tetragonal Zn3Mg2Te5 (#139) was studied in HSE, where its density of states within about 0.2 eV of the Fermi energy equals 0.253 states/eV per atom.